Simulation summary

formula & symmetry & system & theory & remark & result \\
\hline
Hf₂NbSiC₄ & Pmc2₁, no. 26 & V_Si⁰, 32-atom cell, from the pure elements & DFT-r2SCAN & - & defect formation energy 3.62 eV \\
RbNaLiAsCl₆ & R3, no. 146 & - & AM05 & doubtful: it includes the strain energy of another functional's geometry & energy relative to the composition-weighted average of RbLi₂AsCl₆ and RbNa₂AsCl₆ in their R3̄ forms 4.906 meV per atom \\
CsTl₂H₃F₆ & C2/m, no. 12 & - & DFT-r2SCAN & - & enthalpy of formation -2.01 eV/atom \\
Nb2CuCS2 & P3m1 & (11-20) surface, 10.0 Å film & DFT-HSE06 & - & WF 4.43 eV \\
Sc2FePt & P4/mmm & (110) surface, 11.2 Å film & r2SCAN+rVV10 & - & WF 3.74 eV \\
Co₃Pd₃Ni intermetallic & R3m, no. 160 & (112̄0) slab, 5.2 Å film & EAM (force field) & - & surface energy σ 1.88 J m-2 \\
CuGaSn intermetallic & R3̄m, no. 166 & - & PET-OMAD-S (machine-learned potential) & - & GH 15.55 GPa; Young's modulus (Voigt–Reuss–Hill average) 43.50 GPa; elastic stiffness c11 91.44 GPa; elastic stiffness c12 61.61 GPa; elastic stiffness c13 62.58 GPa; elastic stiffness c33 86.98 GPa \\
YZr₃Al₈ intermetallic & P3m1, no. 156 & zirconium-site vanadium (next to 12 Al, 3 Y and 1 Zr), 1 in 9 & DFT-HSE06 & - & mean density of states in a window of roughly ±0.4 eV centred on EF 0.253 states/eV per atom; near-EF spin polarization -8.32 %; cell spin magnetic moment 2.527 μ_B; largest local spin magnetic moment μ_spin 2.616 μ_B \\
TaCo₂Ni intermetallic & R3̄m, no. 166 & (0001) slab, 18.5 Å film & EAM (force field) & - & surface energy σ 2.05 J m-2 \\
Ir₁₀CoAu intermetallic & C2/m, no. 12 & - & PET-OMat-S (machine-learned potential) & - & V/N 14.5 Å³/atom \\
HfMo2N3 & P6322 & (10-10) surface, 13.0 Å film & DFT-HSE06 & doubtful: it includes the strain energy of another functional's geometry & surface energy σ 2.45 J m-2 \\
Ba2AuCu & Fm-3m & (110) surface, 11.0 Å film & HSE12s & doubtful: it includes the strain energy of another functional's geometry & surface energy σ 0.41 J m-2 \\